Relaxed structures from a DFT study of an O vacancy near the interface of Al2O3 on As-terminated GaAs(001)

They can include metastable forms and reference structures, such as a clean host or a free molecule. Learned potentials proposed many of the starting structures, and made any amorphous part.

A periodic cell (Al56As56Ga48H4O77, charge +2), relaxed in r2SCAN:
241
Lattice="11.3358 0 0 0 11.3358 0 -0.0883 -0.3394 31.3893" pbc="T T T"
As 9.61 3.466 0.038
As 1.104 6.532 0.243
As 3.619 3.519 0.255
As 7.53 7.324 0.292
As 0.849 0.401 0.374
H 0.041 5.475 0.487
As 10.317 10.011 0.551
As 4.835 10.151 0.734
As 6.548 0.582 0.911
Ga 8.571 5.295 1.399
Ga 11.147 2.532 1.633
Ga 2.69 5.275 1.68
Ga 5.37 2.677 1.753
Ga 0.032 8.068 1.81
Ga 5.886 8.185 1.88
Ga 2.741 11.022 1.891
Ga 8.564 10.939 2.078
As 7.063 3.98 2.997
As 4.225 6.741 3.043
As 9.835 6.684 3.122
As 1.308 3.861 3.153
As 4.113 1.172 3.284
As 9.925 1.164 3.293
As 1.429 9.487 3.252
As 7.134 9.542 3.454
Ga 5.64 5.335 4.499
Ga 8.402 2.581 4.579
Ga 11.264 5.302 4.568
Ga 2.862 8.079 4.62
Ga -0.006 10.977 4.64
Ga 2.704 2.553 4.688
Ga 8.542 8.05 4.723
Ga 5.596 11.045 4.668
As 7.041 1.13 6.033
As 9.844 3.935 6.037
As 4.218 3.961 6.006
As 1.386 6.694 6.008
As 4.204 9.569 6.044
As 1.363 1.066 6.086
As 7.019 6.69 6.051
As 9.932 9.552 6.066
Ga 5.614 2.536 7.443
Ga 5.637 8.165 7.45
Ga 8.472 11.002 7.428
Ga 11.257 2.492 7.456
Ga 2.802 5.332 7.464
Ga 8.445 5.316 7.485
Ga 0.014 8.133 7.459
Ga 2.797 10.987 7.484
As 4.224 1.098 8.872
As 9.862 1.075 8.887
As 1.366 3.905 8.869
As 7.03 3.91 8.903
As 9.888 6.745 8.873
As 4.212 6.768 8.883
As 1.394 9.553 8.899
As 7.058 9.587 8.861
Ga 2.791 2.502 10.289
Ga 8.448 2.492 10.307
Ga 11.282 5.314 10.295
Ga 5.632 5.363 10.294
Ga 2.817 8.168 10.333
Ga 8.472 8.166 10.281
Ga 5.663 11.031 10.278
Ga 11.281 10.962 10.279
As 1.371 1.044 11.673
As 9.836 3.928 11.737
As 4.216 3.952 11.702
As 1.373 6.725 11.72
As 7.074 6.75 11.735
As 4.263 9.619 11.711
As 9.85 9.575 11.736
As 7.069 1.08 11.76
Ga 11.245 2.428 13.047
Ga 5.67 2.58 13.103
Ga 2.791 5.327 13.15
Ga 11.252 8.11 13.107
Ga 5.705 8.227 13.112
Ga 2.832 11.029 13.108
Ga 8.435 5.334 13.224
Ga 8.474 10.992 13.206
As 1.348 3.783 14.442
As 1.354 9.572 14.437
As 4.222 1.219 14.494
As 4.263 6.841 14.509
As 9.888 1.101 14.604
As 7.008 3.916 14.691
As 9.883 6.743 14.652
As 7.056 9.585 14.679
Ga 11.221 5.067 15.885
Ga 2.759 8.209 15.884
Ga 0.075 11.039 15.919
Ga 5.614 11.162 15.901
Ga 2.803 2.565 16.01
Ga 5.461 5.34 16.018
Ga 8.498 2.495 16.105
Ga 8.584 8.265 16.146
As 1.882 6.105 17.012
As 3.654 10.212 17.144
As 1.839 0.659 17.426
As 10.439 9.38 17.351
As 7.021 1.008 17.537
As 10.121 3.631 17.524
As 3.678 4.407 17.469
As 7.069 6.718 17.483
H 5.99 2.109 17.797
H 1.336 6.3 18.415
Al 8.755 5.308 18.586
Al 9.755 10.003 19.537
Al 4.168 10.232 19.463
O 9.814 6.207 19.733
Al 6.364 7.374 19.669
O 4.998 8.719 20.013
O 8.052 9.953 20.006
O 5.235 0.25 20.088
O 8.237 4.373 20.134
O 2.391 10.32 20.121
Al 7.131 0.091 20.239
O 2.83 2.079 20.248
O 2.223 7.44 20.2
Al 1.652 0.711 20.272
O 10.789 8.672 20.283
Al 1.232 8.934 20.331
O 8.204 1.546 20.445
O 0.35 1.96 20.448
O 5.526 3.256 20.39
O 5.121 6.231 20.423
Al 4.512 1.811 20.58
O 0.371 4.601 20.598
Al 3.938 7.496 20.699
Al 7.289 3.077 20.755
Al 1.544 5.872 20.783
O 7.648 7.613 20.847
Al 10.007 1.596 20.881
O 2.858 4.691 20.858
Al 9.923 4.736 20.893
O 10.366 -0.199 21.041
Al 1.57 3.28 20.962
Al 9.469 7.376 21.034
Al 4.62 4.68 21.125
Al 7.671 9.146 21.84
O 9.757 3.116 21.894
O 1.069 9.062 22.116
O 7.181 10.881 22.091
O 1.777 0.7 22.203
O 9.693 5.959 22.209
O 4.461 1.677 22.342
O 9.373 8.801 22.287
Al 10.799 9.85 22.294
O 3.715 7.686 22.42
O 7.062 2.863 22.534
O 1.259 6.363 22.485
O 4.886 4.487 22.836
O 1.429 3.439 22.895
O 4.085 10.234 22.888
Al 3.393 0.411 22.987
Al 2.037 7.879 23.005
O 6.58 8.505 23.182
Al 8.66 2.955 23.282
Al 4.847 8.795 23.282
Al 5.5 2.618 23.428
Al 1.32 1.792 23.589
Al 7.508 0.125 23.718
Al 1.271 5.062 23.715
O 8.854 1.31 23.814
Al 9.481 5.846 23.945
O 11.105 10.42 24.001
O 8.505 4.339 24.344
O 6.114 0.951 24.396
O 2.736 1.133 24.464
O 8.663 7.306 24.462
Al 4.578 5.019 24.575
O 2.746 5.615 24.55
O 1.983 8.493 24.626
O -0.051 1.705 24.657
O 11.072 5.353 24.658
O 8.619 10.369 24.654
Al 9.995 0.328 24.803
Al 6.648 7.603 24.829
O 4.935 3.282 24.93
O 4.834 8.191 24.931
O 6.266 5.86 24.982
Al 0.709 9.57 25.273
Al 9.02 8.787 25.363
Al 7.477 4.799 25.802
Al 3.413 9.016 25.803
O 4.24 10.59 25.912
Al 5.626 0.35 26.017
Al 2.86 0.561 26.163
O 10.686 8.792 26.197
O 7.472 8.465 26.26
O 1.858 10.381 26.273
O 4.132 5.014 26.449
Al 2.724 6.022 26.37
Al -0.008 1.968 26.476
Al 10.806 5.105 26.517
O 10.264 0.491 26.573
O 8.943 5.577 26.552
Al 4.712 3.361 26.717
O 4.456 1.497 26.831
O 1.73 1.884 26.808
O 10.568 3.444 26.931
O 6.534 3.779 26.95
O 1.138 5.579 26.934
O 3.122 7.686 26.944
O 7.003 0.045 26.953
Al 7.657 8.385 27.991
Al 11.096 8.686 28.064
Al 8.797 5.637 28.341
Al 10.314 0.29 28.365
O 3.719 3.14 28.411
O 7.396 6.715 28.476
Al 1.778 2.387 28.566
O 10.529 5.519 28.564
O 1.012 7.613 28.634
O 9.376 8.608 28.553
O 0.2 10.326 28.641
Al 6.928 0.113 28.679
O 11.207 1.768 28.665
Al 6.798 3.55 28.739
Al 2.943 7.7 28.747
Al 4.432 1.375 28.762
O 8.471 4.005 28.853
Al 1.03 5.739 28.887
O 5.123 -0.264 28.975
O 6.213 1.914 28.996
O 2.896 5.888 29.035
O 2.652 0.874 29.055
Al 10.52 3.521 29.078
O 1.034 3.896 29.124
O 8.782 -0.019 29.163
O 7.075 9.511 29.229
O 4.823 7.772 29.268
O 5.646 4.843 29.372
O 2.927 9.417 29.354
Al 3.889 4.486 29.631
Al 1.743 10.735 29.577
Al 6.087 6.553 29.74
Al 4.745 9.526 29.739
Al 8.765 9.665 29.984
H 6.84 0.402 30.841

A periodic cell (Al56As56Ga48H4O77, charge +2), relaxed in r2SCAN:
241
Lattice="11.3358 0 0 0 11.3358 0 -0.0883 -0.3394 31.3893" pbc="T T T"
As 9.634 3.47 0.049
As 3.634 3.522 0.271
As 1.138 6.532 0.268
As 7.534 7.308 0.304
As 0.873 0.395 0.391
H 0.076 5.473 0.517
As 10.339 10.007 0.561
As 4.859 10.139 0.739
As 6.571 0.574 0.92
Ga 8.593 5.287 1.397
Ga 11.182 2.523 1.622
Ga 5.396 2.674 1.748
Ga 2.721 5.274 1.695
Ga 0.063 8.062 1.819
Ga 5.913 8.178 1.889
Ga 2.775 11.015 1.891
Ga 8.595 10.936 2.082
As 7.098 3.967 3
As 4.264 6.731 3.057
As 9.865 6.674 3.127
As 1.344 3.847 3.16
As 4.15 1.163 3.287
As 9.967 1.156 3.294
As 1.469 9.479 3.258
As 7.172 9.532 3.459
Ga 5.686 5.322 4.497
Ga 8.448 2.572 4.568
Ga 11.303 5.292 4.559
Ga 2.906 8.07 4.617
Ga 0.04 10.97 4.635
Ga 2.748 2.544 4.686
Ga 8.585 8.041 4.721
Ga 5.639 11.038 4.66
As 7.099 1.113 6.022
As 4.274 3.942 6.008
As 9.896 3.917 6.033
As 1.44 6.675 6.001
As 4.26 9.554 6.042
As 1.418 1.05 6.088
As 7.071 6.672 6.054
As 9.989 9.536 6.066
Ga -0.02 2.48 7.444
Ga 5.682 2.516 7.425
Ga 0.079 8.111 7.444
Ga 5.695 8.15 7.442
Ga 8.532 10.991 7.411
Ga 2.86 5.317 7.451
Ga 8.504 5.297 7.476
Ga 2.86 10.97 7.475
As 7.129 9.571 8.848
As 4.306 1.073 8.857
As 9.929 1.055 8.877
As 1.433 3.885 8.86
As 7.102 3.879 8.897
As 4.276 6.745 8.878
As 9.963 6.715 8.86
As 1.467 9.526 8.89
Ga 8.559 8.15 10.245
Ga 2.879 2.483 10.253
Ga 8.528 2.467 10.302
Ga 0.018 5.289 10.287
Ga 5.7 5.328 10.268
Ga 2.888 8.142 10.326
Ga 0.021 10.942 10.251
Ga 5.742 11.008 10.267
As 1.481 1.005 11.626
As 4.285 3.926 11.688
As 9.934 3.881 11.744
As 1.437 6.705 11.717
As 7.17 6.722 11.678
As 9.942 9.545 11.714
As 4.354 9.591 11.707
As 7.158 1.045 11.761
Ga 0.057 2.376 13.015
Ga 5.748 2.55 13.071
Ga 2.854 5.302 13.131
Ga 0.01 8.115 13.111
Ga 5.802 8.157 13.067
Ga 2.908 10.996 13.089
Ga 8.52 5.328 13.174
Ga 8.581 10.946 13.189
As 1.432 3.755 14.444
As 4.287 1.188 14.466
As 4.339 6.818 14.464
As 1.477 9.53 14.472
As 10.077 0.998 14.568
As 7.074 3.941 14.611
As 9.993 6.709 14.64
As 7.171 9.507 14.662
Ga 8.723 2.59 15.844
Ga 5.61 11.033 15.815
Ga -0.028 5.041 15.901
Ga 2.911 8.187 15.915
Ga 2.914 2.559 16.002
Ga 5.505 5.327 15.977
Ga 0.307 11.013 16.002
Ga 8.598 8.027 16.17
As 7.404 0.87 17.014
As 1.989 6.086 16.985
As 3.778 10.181 17.29
As 2.007 0.661 17.494
As 10.135 3.627 17.475
As 3.763 4.396 17.465
As 6.962 6.714 17.522
As 10.811 9.417 17.741
Al 8.699 10.418 18.124
H 6.754 1.576 18.178
H 1.524 6.312 18.398
Al 8.527 5.119 18.526
O 7.831 10.077 19.544
O 9.399 6.097 19.65
Al 4.536 10.419 19.598
Al 6.367 7.452 19.788
O 8.095 4.164 20.03
O 2.278 7.69 20.05
Al 0.858 8.796 19.982
O 5.653 0.429 20.08
O 5.069 8.776 20.11
O 3.257 0.016 20.392
Al 1.739 1.014 20.414
O 8.207 1.531 20.449
O 0.301 2.101 20.411
O 2.772 2.492 20.367
O 5.364 3.214 20.393
O 5.11 6.253 20.418
O 11.201 7.467 20.405
Al 7.319 0.015 20.558
Al 4.36 1.677 20.587
O 0.184 4.757 20.618
Al 3.895 7.523 20.649
Al 7.108 2.956 20.734
Al 1.177 6.24 20.749
O 2.663 5.067 20.839
Al 9.724 4.714 20.864
Al 9.5 7.307 20.946
O 7.665 7.739 20.923
Al 10.006 1.679 20.987
Al 1.468 3.58 20.972
Al 4.42 4.689 21.056
O 10.216 0.126 21.64
O 1.041 9.373 21.747
O 9.669 3.177 21.949
O 9.584 8.799 22.104
O 9.508 5.927 22.172
Al 7.816 8.936 22.223
O 7.359 10.683 22.209
O 1.677 0.836 22.255
O 4.424 1.596 22.357
O 3.667 7.743 22.371
Al 10.827 10.058 22.356
O 6.981 2.816 22.531
O 1.181 6.614 22.539
O 4.739 4.448 22.792
Al 1.974 8.184 22.804
O 1.373 3.599 22.902
Al 3.283 0.397 22.958
O 3.917 10.188 23.091
Al 8.566 2.969 23.31
O 6.522 8.449 23.337
Al 4.772 8.763 23.322
Al 5.39 2.651 23.366
Al 1.3 1.946 23.608
Al 1.244 5.25 23.67
Al 7.52 0.116 23.819
Al 9.436 5.864 23.905
O 8.763 1.377 23.99
O 11.13 10.423 24.09
O 6.06 0.856 24.396
O 8.442 4.372 24.353
O 8.704 7.373 24.411
O 2.693 1.176 24.472
O 1.929 8.589 24.516
Al 4.506 5.009 24.552
O 11.025 5.408 24.642
O 2.724 5.635 24.565
O 11.263 1.774 24.672
O 8.652 10.333 24.668
Al 10.015 0.371 24.801
O 4.951 3.291 24.92
O 6.21 5.863 25.012
Al 6.506 7.611 24.967
O 4.745 8.175 24.988
Al 0.68 9.555 25.329
Al 9.02 8.768 25.422
Al 7.44 4.805 25.809
Al 3.327 9.049 25.791
Al 5.59 0.328 26.023
O 4.196 10.589 25.979
Al 2.83 0.566 26.151
O 7.461 8.43 26.31
O 10.672 8.769 26.265
O 1.837 10.364 26.319
Al 2.686 6.025 26.359
Al -0.022 1.999 26.479
O 4.082 4.995 26.456
Al 10.775 5.123 26.468
O 10.267 0.511 26.583
O 8.914 5.594 26.567
Al 4.698 3.359 26.704
O 4.446 1.508 26.835
O 1.71 1.884 26.829
O 1.091 5.603 26.94
O 3.033 7.702 26.932
O 6.974 0.012 26.958
O 10.561 3.474 26.963
O 6.51 3.788 26.966
Al 7.646 8.378 28.046
Al 11.079 8.686 28.109
Al 10.309 0.307 28.367
O 3.702 3.134 28.427
Al 8.784 5.625 28.357
O 7.386 6.707 28.512
Al 1.768 2.39 28.577
O 10.504 5.519 28.627
O 9.359 8.613 28.599
Al 6.913 0.118 28.68
O 11.193 1.782 28.693
Al 6.778 3.548 28.744
O 0.99 7.614 28.683
Al 2.917 7.704 28.742
O 0.181 10.334 28.672
Al 4.419 1.375 28.753
O 8.451 3.995 28.87
Al 1.009 5.739 28.875
O 5.112 -0.261 28.994
O 6.204 1.909 29.004
O 2.879 5.893 29.035
O 2.642 0.879 29.077
Al 10.518 3.541 29.065
O 1.035 3.905 29.135
O 8.773 -0.006 29.166
O 4.816 7.769 29.263
O 7.064 9.518 29.271
O 5.626 4.84 29.389
O 2.92 9.415 29.37
Al 3.866 4.487 29.625
Al 1.739 10.737 29.575
Al 4.74 9.522 29.736
Al 6.068 6.543 29.756
Al 8.763 9.694 30.002
H 6.855 0.405 30.852

A periodic cell (Al56As56Ga48H4O77), relaxed in r2SCAN:
241
Lattice="11.3358 0 0 0 11.3358 0 -0.0883 -0.3394 31.3893" pbc="T T T"
As 9.636 3.455 0.045
As 3.631 3.521 0.276
As 1.132 6.526 0.277
As 7.534 7.291 0.314
As 0.881 0.399 0.377
H 0.067 5.471 0.526
As 10.339 10.019 0.562
As 4.863 10.144 0.732
As 6.571 0.582 0.912
Ga 8.586 5.272 1.389
Ga 11.178 2.517 1.619
Ga 5.387 2.674 1.743
Ga 2.716 5.272 1.695
Ga 0.052 8.062 1.814
Ga 5.904 8.173 1.877
Ga 2.768 11.015 1.877
Ga 8.586 10.941 2.077
As 7.084 3.967 2.993
As 4.248 6.738 3.049
As 9.849 6.674 3.113
As 1.329 3.848 3.153
As 1.456 9.484 3.245
As 4.136 1.162 3.275
As 9.953 1.16 3.289
As 7.156 9.535 3.445
Ga 5.666 5.326 4.485
Ga 11.282 5.295 4.548
Ga 8.427 2.575 4.561
Ga 2.884 8.073 4.609
Ga 0.019 10.97 4.624
Ga 5.618 11.037 4.648
Ga 2.727 2.542 4.673
Ga 8.563 8.04 4.705
As 7.068 1.119 6.004
As 4.244 3.949 5.983
As 9.867 3.927 6.018
As 1.41 6.683 5.984
As 7.044 6.68 6.034
As 9.958 9.539 6.041
As 4.231 9.562 6.026
As 1.39 1.055 6.069
Ga 5.645 2.524 7.408
Ga 11.284 2.485 7.428
Ga 2.827 5.321 7.432
Ga 0.041 8.12 7.428
Ga 5.663 8.156 7.427
Ga 8.498 10.992 7.391
Ga 8.47 5.306 7.463
Ga 2.824 10.977 7.463
As 4.261 1.089 8.832
As 9.889 1.058 8.842
As 1.396 3.894 8.832
As 9.922 6.731 8.836
As 4.234 6.755 8.844
As 7.09 9.583 8.823
As 7.056 3.892 8.866
As 1.417 9.539 8.863
Ga 2.833 2.495 10.243
Ga 5.651 5.343 10.248
Ga 8.516 8.165 10.232
Ga -0.029 10.953 10.24
Ga 5.691 11.019 10.245
Ga 8.479 2.47 10.262
Ga -0.022 5.299 10.261
Ga 2.836 8.151 10.294
As 1.422 1.027 11.603
As 7.105 6.746 11.639
As 7.104 1.065 11.714
As 4.237 3.944 11.661
As 9.876 3.891 11.678
As 1.401 6.709 11.679
As 4.279 9.604 11.654
As 9.894 9.558 11.696
Ga -0.014 2.41 12.987
Ga 5.723 8.192 13.028
Ga 5.695 2.561 13.052
Ga 2.812 5.317 13.127
Ga 8.464 5.332 13.113
Ga -0.03 8.107 13.084
Ga 2.848 11.009 13.065
Ga 8.506 10.97 13.162
As 4.217 1.215 14.418
As 1.367 3.785 14.414
As 4.296 6.839 14.447
As 1.424 9.539 14.432
As 10.005 1.033 14.51
As 9.908 6.698 14.546
As 7.012 3.981 14.569
As 7.058 9.533 14.583
Ga 8.659 2.628 15.799
Ga 5.519 11.06 15.785
Ga 11.241 5.088 15.869
Ga 2.863 8.214 15.9
Ga 2.789 2.515 15.984
Ga 5.469 5.372 16.004
Ga 8.581 8.148 16.039
Ga 0.123 10.932 15.959
As 7.281 0.963 16.982
As 1.93 6.123 16.97
As 3.708 10.21 17.292
As 1.883 0.647 17.429
As 10.094 3.643 17.43
As 3.692 4.391 17.412
As 10.38 9.229 17.38
As 6.987 6.757 17.483
H 6.599 1.704 18.104
Al 8.576 10.515 18.058
H 1.509 6.421 18.386
Al 8.555 5.179 18.533
O 7.844 10.167 19.55
O 9.488 6.132 19.639
Al 4.541 10.417 19.617
Al 6.42 7.463 19.778
O 5.644 0.482 20.018
O 8.105 4.221 20.05
O 5.137 8.799 20.148
O 2.375 7.707 20.192
O 2.673 2.316 20.26
Al 1.054 9.051 20.274
Al 1.607 0.72 20.357
O 5.353 3.225 20.399
O -0.01 7.603 20.392
O 8.229 1.556 20.521
O 0.227 2.001 20.453
O 5.168 6.271 20.456
O 3.337 -0.053 20.571
Al 7.278 0.074 20.56
Al 4.307 1.682 20.568
O 0.221 4.748 20.591
Al 7.113 3.001 20.75
Al 1.234 6.264 20.717
O 2.693 4.974 20.791
Al 3.985 7.558 20.751
Al 1.464 3.483 20.886
Al 9.765 4.755 20.869
Al 9.622 7.4 20.894
O 7.747 7.792 20.878
Al 4.445 4.706 21.067
Al 9.996 1.671 21.171
O 9.659 3.244 22.006
O 9.589 6.009 22.149
O 9.641 8.902 22.071
O 1.143 9.241 22.135
O 10.156 0.314 22.236
O 1.63 0.714 22.244
Al 7.872 8.998 22.178
O 7.339 10.73 22.206
O 4.386 1.627 22.342
Al 10.942 10.107 22.441
O 6.973 2.842 22.549
O 1.25 6.499 22.542
O 3.775 7.686 22.496
Al 3.289 0.305 22.805
O 4.763 4.478 22.804
O 1.418 3.513 22.855
Al 2.06 8.004 22.98
O 4.066 10.198 23.166
Al 8.546 3.015 23.35
O 6.624 8.441 23.336
Al 5.386 2.6 23.386
Al 4.877 8.761 23.379
Al 1.339 1.864 23.551
Al 1.29 5.131 23.635
Al 7.541 0.17 23.816
Al 9.502 5.891 23.871
O 8.695 1.484 24.157
O 11.175 10.352 24.217
O 6.052 0.891 24.372
O 2.721 1.09 24.414
O 8.471 4.441 24.354
O 8.787 7.381 24.446
Al 4.545 5.015 24.544
O -0.037 1.786 24.622
O 11.071 5.354 24.619
O 2.737 5.588 24.575
O 8.671 10.36 24.626
Al 10.055 0.393 24.673
O 2.023 8.471 24.678
O 4.957 3.298 24.922
O 6.262 5.875 25.038
Al 6.627 7.612 24.968
O 4.868 8.184 25.051
Al 9.103 8.819 25.402
Al 0.759 9.502 25.404
Al 7.488 4.824 25.821
Al 3.421 9.015 25.848
Al 5.609 0.339 25.994
O 4.244 10.577 26.011
Al 2.857 0.537 26.101
O 7.559 8.448 26.322
O 10.719 8.737 26.32
Al 0.01 1.991 26.403
Al 10.814 5.098 26.423
Al 2.705 6.022 26.352
O 1.897 10.341 26.387
O 10.302 0.524 26.535
O 4.11 5.005 26.474
O 8.978 5.579 26.601
Al 4.721 3.365 26.696
O 4.468 1.512 26.818
O 1.733 1.862 26.804
O 6.994 0.028 26.929
O 10.625 3.462 26.968
O 6.54 3.792 26.96
O 1.103 5.616 26.956
O 3.11 7.667 26.985
Al 7.708 8.359 28.052
Al 11.111 8.667 28.135
Al 10.34 0.313 28.306
O 3.733 3.122 28.423
Al 8.83 5.601 28.383
O 7.426 6.69 28.52
Al 6.939 0.113 28.646
Al 1.775 2.362 28.552
O 9.403 8.589 28.648
Al 4.441 1.361 28.719
O 11.228 1.765 28.722
Al 6.801 3.536 28.73
O 10.534 5.484 28.72
O 1.025 7.601 28.714
O 0.196 10.328 28.674
Al 2.948 7.682 28.774
O 8.472 3.97 28.871
Al 1.032 5.722 28.89
O 5.141 -0.272 28.981
O 6.226 1.897 28.991
O 8.805 0.002 29.124
O 2.669 0.871 29.074
Al 10.565 3.525 29.071
O 1.082 3.884 29.138
O 2.899 5.877 29.083
O 4.846 7.761 29.29
O 7.107 9.518 29.257
O 5.649 4.824 29.393
O 2.943 9.405 29.384
Al 3.888 4.465 29.625
Al 1.76 10.732 29.554
Al 4.762 9.52 29.732
Al 6.095 6.527 29.754
Al 8.802 9.725 29.981
H 6.859 0.408 30.846

A periodic cell (Al56As56Ga48H4O77, charge +1, net moment 1 μB), relaxed in r2SCAN:
241
Lattice="11.3358 0 0 0 11.3358 0 -0.0883 -0.3394 31.3893" pbc="T T T"
As 9.635 3.461 0.048
As 3.631 3.519 0.277
As 1.132 6.525 0.273
As 7.533 7.298 0.317
As 0.874 0.394 0.39
H 0.069 5.467 0.519
As 10.338 10.007 0.571
As 4.856 10.139 0.741
As 6.566 0.574 0.923
Ga 8.586 5.276 1.399
Ga 11.173 2.519 1.629
Ga 2.713 5.269 1.699
Ga 5.385 2.669 1.753
Ga 0.054 8.055 1.824
Ga 5.902 8.171 1.889
Ga 2.765 11.011 1.892
Ga 8.584 10.932 2.087
As 7.083 3.965 3
As 4.247 6.731 3.057
As 9.85 6.669 3.124
As 1.329 3.845 3.16
As 4.134 1.159 3.287
As 9.95 1.155 3.296
As 1.454 9.478 3.258
As 7.155 9.53 3.458
Ga 5.665 5.32 4.497
Ga 8.425 2.57 4.57
Ga 11.282 5.288 4.56
Ga 2.884 8.067 4.62
Ga 0.018 10.966 4.635
Ga 2.725 2.538 4.686
Ga 8.564 8.035 4.718
Ga 5.617 11.032 4.661
As 7.069 1.114 6.016
As 4.245 3.943 5.999
As 9.868 3.919 6.03
As 1.411 6.675 5.997
As 7.045 6.673 6.048
As 4.231 9.554 6.04
As 1.389 1.049 6.083
As 9.959 9.534 6.057
Ga 5.646 2.516 7.422
Ga 11.282 2.477 7.442
Ga 2.827 5.315 7.446
Ga 0.044 8.112 7.441
Ga 5.664 8.148 7.441
Ga 8.497 10.987 7.405
Ga 8.471 5.297 7.475
Ga 2.825 10.968 7.475
As 4.263 1.078 8.848
As 1.396 3.886 8.849
As 7.09 9.575 8.84
As 9.887 1.052 8.863
As 7.059 3.883 8.885
As 4.236 6.746 8.863
As 9.924 6.721 8.852
As 1.422 9.528 8.881
Ga 8.516 8.155 10.243
Ga -0.029 10.942 10.25
Ga 2.834 2.485 10.253
Ga 8.478 2.463 10.287
Ga -0.022 5.29 10.277
Ga 5.654 5.332 10.263
Ga 2.843 8.142 10.315
Ga 5.692 11.009 10.261
As 1.423 1.014 11.616
As 7.1 1.054 11.743
As 4.238 3.931 11.678
As 9.88 3.882 11.707
As 1.402 6.699 11.702
As 7.11 6.735 11.659
As 9.895 9.547 11.712
As 4.289 9.594 11.685
Ga -0.007 2.391 13.003
Ga 5.689 2.551 13.074
Ga 2.812 5.301 13.14
Ga 8.466 5.327 13.135
Ga -0.03 8.101 13.099
Ga 5.737 8.178 13.055
Ga 2.846 10.999 13.078
Ga 8.509 10.955 13.178
As 1.375 3.76 14.438
As 10.006 1.018 14.532
As 4.206 1.201 14.451
As 4.294 6.825 14.464
As 1.423 9.534 14.456
As 7.015 3.967 14.588
As 9.922 6.691 14.578
As 7.084 9.514 14.624
Ga 8.659 2.613 15.815
Ga 5.523 11.041 15.793
Ga 11.248 5.062 15.881
Ga 2.857 8.194 15.91
Ga 2.806 2.52 16.025
Ga 5.47 5.354 16.007
Ga 0.127 10.929 15.98
Ga 8.605 8.114 16.094
As 7.277 0.947 16.993
As 1.929 6.1 16.985
As 3.712 10.183 17.303
As 10.094 3.624 17.448
As 3.703 4.39 17.448
As 1.881 0.616 17.481
As 6.985 6.74 17.493
As 10.435 9.249 17.461
H 6.602 1.681 18.125
Al 8.557 10.485 18.056
H 1.471 6.363 18.398
Al 8.551 5.159 18.531
O 7.8 10.113 19.532
O 9.482 6.111 19.64
Al 4.557 10.417 19.601
Al 6.419 7.461 19.77
O 5.664 0.454 20.065
O 8.115 4.207 20.051
O 2.371 7.666 20.15
O 5.123 8.789 20.142
Al 1.044 8.901 20.162
Al 1.723 0.933 20.347
O 2.763 2.436 20.312
O 3.304 -0.004 20.449
O 0.3 2.076 20.406
O 5.383 3.22 20.4
O -0.038 7.549 20.396
O 8.234 1.544 20.461
O 5.175 6.259 20.451
Al 7.317 0.043 20.561
Al 4.362 1.681 20.581
O 0.228 4.76 20.612
Al 7.135 2.977 20.734
Al 1.234 6.247 20.744
Al 3.984 7.533 20.729
O 2.704 5.023 20.842
Al 1.495 3.546 20.94
Al 9.768 4.731 20.862
Al 9.59 7.347 20.916
O 7.735 7.758 20.891
Al 10.029 1.67 21.029
Al 4.461 4.696 21.064
O 10.229 0.161 21.797
O 9.693 3.193 21.96
O 1.118 9.308 21.972
O 9.629 8.818 22.116
O 1.677 0.797 22.225
O 9.572 5.959 22.161
Al 7.859 8.951 22.194
O 7.378 10.694 22.207
O 4.424 1.61 22.354
Al 10.887 10.057 22.421
O 7.003 2.815 22.534
O 3.746 7.708 22.459
O 1.228 6.556 22.555
O 4.778 4.453 22.803
Al 3.294 0.361 22.893
O 1.403 3.555 22.89
Al 2.04 8.087 22.914
O 4.005 10.195 23.114
Al 8.587 2.973 23.314
O 6.592 8.441 23.339
Al 5.408 2.641 23.366
Al 4.846 8.772 23.362
Al 1.317 1.898 23.578
Al 1.278 5.188 23.666
Al 7.551 0.123 23.817
Al 9.483 5.865 23.89
O 8.774 1.396 24.031
O 11.165 10.406 24.162
O 8.475 4.383 24.349
O 6.086 0.86 24.392
O 2.705 1.124 24.444
O 8.751 7.358 24.441
Al 4.542 5.005 24.554
O 11.06 5.378 24.643
O 2.748 5.608 24.576
O 1.991 8.538 24.611
O -0.045 1.766 24.667
O 8.68 10.336 24.671
Al 10.039 0.37 24.805
O 4.97 3.285 24.922
O 6.251 5.857 25.023
Al 6.585 7.6 24.97
O 4.828 8.184 25.029
Al 9.07 8.773 25.425
Al 0.733 9.537 25.377
Al 7.479 4.799 25.811
Al 3.39 9.029 25.83
Al 5.619 0.328 26.014
O 4.232 10.583 25.992
Al 2.857 0.552 26.132
O 7.519 8.429 26.324
O 10.708 8.754 26.296
Al 2.713 6.016 26.363
O 1.877 10.357 26.367
Al 0.014 1.995 26.462
O 4.114 4.993 26.468
Al 10.806 5.11 26.463
O 10.294 0.519 26.592
O 8.951 5.576 26.582
Al 4.726 3.354 26.703
O 4.471 1.505 26.83
O 1.741 1.875 26.828
O 7 0.017 26.955
O 10.602 3.464 26.974
O 6.54 3.779 26.965
O 1.116 5.602 26.953
O 3.087 7.679 26.962
Al 7.684 8.366 28.057
Al 11.105 8.676 28.13
Al 10.337 0.31 28.37
O 3.728 3.124 28.431
Al 8.813 5.609 28.369
O 7.416 6.695 28.522
Al 1.792 2.378 28.578
O 9.389 8.601 28.627
Al 6.936 0.112 28.675
Al 4.442 1.363 28.744
O 11.229 1.774 28.718
Al 6.801 3.537 28.742
O 10.53 5.504 28.656
O 1.02 7.606 28.699
O 0.2 10.327 28.685
Al 2.945 7.691 28.762
O 8.473 3.98 28.873
Al 1.033 5.731 28.889
O 5.136 -0.271 28.99
O 6.225 1.899 29.004
O 2.668 0.872 29.086
Al 10.552 3.532 29.076
O 1.068 3.896 29.144
O 2.902 5.883 29.063
O 8.796 -0.005 29.164
O 4.841 7.763 29.278
O 7.093 9.514 29.271
O 5.649 4.827 29.393
O 2.941 9.407 29.381
Al 3.889 4.473 29.633
Al 1.762 10.732 29.578
Al 4.76 9.518 29.742
Al 6.09 6.532 29.761
Al 8.787 9.701 30.005
H 6.851 0.405 30.856
